DFT results

scandium nitride (I4/mmm, #139) (-1% biaxial strain in the (001) plane) was studied in DFT (PBE), where its density of electronic states g(E) within roughly 0.4 eV on either side of the Fermi level equals 0.036 states/eV per atom.